Calculated properties

According to HSE06 on r2SCAN geometries, an O atom (bonded to 3 Ga; 3.08 Å from the defect) at an O vacancy holding one H (charge +1; as H on metal; the missing O was bonded to 2 In and 1 Zn; nearest metals Zn at 1.8 Å, In at 2.1 Å, In at 2.1 Å, Ga at 3.3 Å and Zn at 3.5 Å) in amorphous InGaZnO4 generated with a cooling rate of 3 K/ps (remark: such values missed their lab check; a learned potential made the glass) has a quadrupole coupling C_Q of ¹⁷O of 5.09 MHz.
According to DD-RSH-CAM, the lithium interstitial (Li_i) in cubic indium arsenide in F-43m, #216 (remark: a lower state may be missing; this method missed its lab check) has a highest stable charge of 1 e and a lowest stable charge of 0.00 e.
At the PBEsol at r2SCAN's lattice level, a nitrogen atom occupying an oxygen lattice site adjacent to a chlorine atom occupying an oxygen lattice site (N_O–Cl_O) in corundum (aluminum oxide) (charge 0, C1 symmetry, local vibrational mode: the only one) (remark: its lab check passed, but had no case like this) shows a harmonic wavenumber of 916 cm-1.
According to rev-vdW-DF2//r2SCAN+rVV10, the reaction BH3(g) → BH2* + H* (dissociative adsorption) at two neighbouring atoms of a step's edge (bare Si and bare Si) on otherwise H-passivated Si(001)-2×1 surface with non-rebonded SB steps (4.73 nm² cell) (remark: not checked against measurements) has an adsorption energy before reaction (negative if bound) of -1.25 eV and a reaction energy (from the separated reactants to the product) of -2.07 eV.
At the PBE0-D3(BJ)//ωB97X-D3(BJ) level, the gas-phase dissociation SiMe(NH2)2 → Si(NH2)2 + CH3 (remark: not checked against measurements) shows a bond dissociation energy at 0 K of 1.76 eV.
At the HSE06 on r2SCAN+rVV10 geometries level, Ti-substituted Pca2₁ Hf0.5Zr0.5O2, 6.25% of cation sites ((001) film at -1% biaxial strain, one quasi-random Hf15Zr15Ti2O64 cell, lowest unconstrained path found for polarization reversal in 32 formula units) (remark: not checked against measurements; the path passes a structure below both polar states) shows a switching barrier of 36.9 meV per formula unit.
At the ωB97M-V//ωB97X-D3(BJ) level, the gas-phase ion-pair formation e⁻ + Hf(NMe2)(OH)2 → Hf(OH)2⁺ + NMe2⁻ + e⁻ (remark: not checked against measurements) shows a thermochemical threshold energy at 0 K of 9.84 eV.
According to transition-state theory with Eckart tunneling on PW6B95-D3(BJ)//ωB97X-D3(BJ), the gas-phase reaction Si(OCH3)3(CH2CH2CH3) + B(OH)(OSiH3)2 → Si(OCH3)2(CH2CH2CH3)(OB(OSiH3)2) + CH3OH (second reactant: a molecular model of boron's hydroxyl; surface modeled: silica) (remark: not checked against measurements) has a log10 of the rate constant in cm³ molecule⁻¹ s⁻¹ (100 °C, high-pressure limit) of -28.9, a log10 of the rate constant in cm³ molecule⁻¹ s⁻¹ (200 °C, high-pressure limit) of -26.4, a log10 of the rate constant in cm³ molecule⁻¹ s⁻¹ (300 °C, high-pressure limit) of -24.7 and a log10 of the rate constant in cm³ molecule⁻¹ s⁻¹ (400 °C, high-pressure limit) of -23.5.
According to rev-vdW-DF2//r2SCAN+rVV10, GaMe3 adsorbed on amorphous SiO2 with 4.1 OH per nm² (coverage 0.69 per nm², intact) (remark: the same calculation in r2SCAN+rVV10 missed its lab check; one small patch, and a learned potential made the glass; the surface is metastable, as it has a lower form) has an adsorption energy (negative if bound) of -0.57 eV.
According to HISS, substitutional tin (Sn_Ga) with additional hydrogen near the a-HfO2/a-InGa3Zn2O8 heterointerface (1.4 Å into the amorphous InGa3Zn2O8 from interface 1) (remark: one site in one model; includes a wider rearrangement of the stack; the passivant doesn't stay bonded at the defect; not checked against measurements) has a passivation reaction energy (negative if exothermic) exchanging atoms with H2 molecules (Fermi level at mid-gap of amorphous InGa3Zn2O8) of -2.67 eV.
According to DFT-LDA, a periodic (111) heterostructure of alternating SrTiO3 and SrZrO3 perovskite layers (3 and 1 cation planes in turn, stress-free, space group P-1, pseudocubic axes a ≤ b ≤ c) (remark: the same calculation in PBEsol on the r2SCAN+rVV10 structure missed its lab check) has an optical permittivity along a of 5.82, an optical permittivity along b of 5.78 and an optical permittivity along c of 5.84.
According to DFT (r2SCAN), germanium diffusion via vacancies in copper dialuminide in I4/mcm, #140 (on Al's site, paired with a vacancy of Al) (remark: not checked against measurements) has a solute-vacancy binding energy (positive if they attract) of 0.12 eV.